Simulation summary

Q: What does r2SCAN-D4//ωB97X-D3(BJ) give for the encounter complex of Co(CO)3 and Si2H6 en route to the oxidative-addition product Co(SiH3)2(CO)3 in the gas phase (total electron spin 1/2) (remark: not checked against measurements)?
A: The enthalpy relative to the separated reactants at 298 K is -77.1 kJ/mol.